DFT results

DFT-HSE06 run on LiHf2N3 (Cmcm) finished: theoretical band gap = 1.54 eV